Simulation summary

r2SCAN molecular dynamics predicts that the recoil ejection of AlF from the surface of clean Al(100) surface after addition of 9.4 F/nm² (10.63 eV recoil of AlF as a whole along the outward surface normal, 4 Al-F bonds to the surface, Al 2.09 Å below the highest atom, 1.27 nm² cell, 0 K, single trajectory, departing fragment = kicked atoms plus any ligands still attached, minus any atoms that broke away) (remark: may be off, as the trajectory didn't conserve energy well) has a decelerating force on the departing fragment at 8.11 fs of 5.24 eV/Å, a decelerating force on the departing fragment at 16.87 fs of 5.81 eV/Å, a decelerating force on the departing fragment at 27.41 fs of 2.43 eV/Å, a decelerating force on the departing fragment at 40.27 fs of 1.76 eV/Å, a decelerating force on the departing fragment at 56.7 fs of 1.92 eV/Å and a decelerating force on the departing fragment at 73.41 fs of 0.89 eV/Å.

r2SCAN on r2SCAN+rVV10 geometries gives intact adsorbed BH3 on α-quartz SiO2(0001) with a geminal silanol density of 9.7 nm⁻² (surface coverage 0.70 nm⁻²) a change in vacuum level on adsorption (after minus before) of 0.38 eV.

harmonic transition-state theory on RPBE//rev-vdW-DF2 gives the reaction CH3OH* → CH2OH* + H* on Ir(211) precovered with 1.6 acac per nm² (1.82 nm² cell, acac: acetylacetonate) (remark: the layer has a lower arrangement that the search missed; the layer rearranges into a higher form than its reference, and a lower one may exist; the search may have missed a lower arrangement of the layer; any barrier to entering the layer is left out) a decadic logarithm of the reactive sticking coefficient at 300 °C in the absence of blocking by the layer of -5.2.

r2SCAN-D4//ωB97X-D3(BJ) predicts that the gas-phase dissociative electron attachment e⁻ + La(iPr-fmd)3 → La(iPr-fmd)2⁻ + iPr-fmd (iPr-fmd: N,N'-diisopropylformamidinato) (remark: not checked against measurements) has a thermochemical reaction threshold ΔE(0 K) of 4.61 eV.

r2SCAN+rVV10 + harmonic transition-state theory on rescaled r2SCAN geometries and vibrations predicts that P diffusing interstitially in Al3Sc (Pm-3m) (P2 atmosphere at 1 bar, treated as a dilute solid solution with no compound precipitation) (remark: not checked against measurements) has a base-10 logarithm of the permeability in atoms per meter per second at 400 °C of -2.0.

binary-encounter-Bethe (BEB) theory on G0W0 levels//ωB97X-D3(BJ) gives gaseous As(SiMe3)Cl2 (name: dichloro(trimethylsilyl)arsine) (remark: not checked against measurements) a total electron ionization cross section at 10 eV of 0.232 Å², a total electron ionization cross section at 12 eV of 1.01 Å², a total electron ionization cross section at 15 eV of 3.93 Å², a total electron ionization cross section at 20 eV of 9.92 Å², a total electron ionization cross section at 30 eV of 17.8 Å² and a total electron ionization cross section at 50 eV of 23.5 Å².

r²SCAN gives a suspended 0.59 nm diameter [001]-oriented nanowire of ZrSi2 (Cmcm) (6-atom Zr2Si4 repeat unit, axial transport at 300 K) (remark: not checked against measurements; magnetic here, unlike the bulk, perhaps spuriously) a conductance in the ballistic limit (Fermi energy shifted by -0.2 eV) of 3.10 G₀, a conductance in the ballistic limit (Fermi energy shifted by -0.1 eV) of 2.76 G₀, a conductance in the ballistic limit (Fermi energy shifted by +0.1 eV) of 2.43 G₀ and a conductance in the ballistic limit (Fermi energy shifted by +0.2 eV) of 1.73 G₀.

HSE06 on r2SCAN geometries predicts that an O atom (bonded to 3 Ga at 1.80 to 1.95 Å) in glassy Ga2O3 (undefected host, quenched structure no. 7) (remark: such values missed their lab check; a learned potential made the glass; the sign means little, as η is near 1) has a ¹⁷O quadrupolar coupling constant C_Q of 4.95 MHz.

DD-PBE0 on HSE06 geometries predicts that Fe_i in cubic GaAs (charge +2, spin 2, about C3v symmetry, nucleus: Ga with 4 As at 2.43 to 2.54 Å and 1 Fe at 2.86 Å, 2.86 Å from the atom with the most spin, mean of 3 alike) has a N↑ − N↓ in the atom's Voronoi cell of 0.018 electrons.

LDA on r2SCAN+rVV10 geometries gives (001)-oriented polar orthorhombic HfO2 (space group Pca2_1) between short-circuited (110)-oriented molybdenum electrodes (8 cation planes thick, bcc Mo strained to fit the film, abrupt single-domain model, polarization counted from cubic fluorite, polarized from bottom to top, with one O moved from the film's outermost layer into the electrode at the bottom interface, one per 79 Å², neutral cell) (remark: the same calculation in r2SCAN+rVV10 missed its lab check) an energy to transfer that O atom into the electrode of 2.58 eV.

RPBE//rev-vdW-DF2 gives the decomposition of surface-bound SiH4 to surface-bound SiH3 and H on Si-terminated PtSi(011) (b < a < c) bearing an Cl precoverage of 6.3 per nm² (lateral cell area: 1.58 nm²) (remark: the surface itself rearranges; the reactant is unbound in this method, so this means little) an intrinsic activation energy of the surface step, from the adsorbed reactant of 0.86 eV.

HSE06-D3(BJ)//r2SCAN+rVV10 gives the reaction Ga(C2H5)3(g) → Ga(C2H5)2* + C2H5* (dissociative adsorption) at the two atoms of one dimer (bare As and bare As) on AlAs (001) (clean, c(4x4) beta reconstruction) (at the center dimer of a dimer block, 1.28 nm² supercell) (remark: r2SCAN+rVV10 missed its lab check on barriers; other bonds change too) a reverse barrier of 0.70 eV.

RPBE//r2SCAN+rVV10 gives the reaction Mg* + CNCH3(g) → Mg(CNCH3)* at a top Mg atom (originally bonded to 5 Cl) on MgCl2 surface with (10-14) orientation (A = 1.56 nm² per surface cell) (remark: not checked against measurements) a reaction energy for uptake of the ligand of -0.53 eV.

r2SCAN molecular dynamics predicts that the recoil ejection of SiCl from the surface of β-Si3N4(0001) with 6.0 Cl and 6.0 NH per nm² (kick along the outward normal to the group SiCl as a whole, which has 3 Si-N bonds to the surface and whose Si lies 1.80 Å below the highest atom, 1.50 nm² cell at 0 K, one trajectory after a recoil of 33.22 eV) has an exit angle relative to the surface normal as the silicon breaks free of 44 deg, an in-plane kinetic energy of Si on leaving the surface of 1.01 eV, a slab kinetic energy at the moment of Si escape of 2.04 eV and a maximum atomic displacement in the slab as the Si atom clears the surface of 1.07 Å.

r²SCAN gives TaAl3 (I4/mmm) (D022 structure, in uniaxial strain normal to (110), lateral lattice held) a small-strain longitudinal modulus of 336 GPa.

rev-vdW-DF2 predicts that the reaction Al(Me-amd)* → Al* + Me-amd* on Al/Cu-terminated η2-CuAl(001) (axes b < c < a) (Me-amd: N,N'-dimethylacetamidinate) (remark: this method puts whole depositions too far uphill) has a reaction energy at infinite separation of the adsorbed species of -0.38 eV.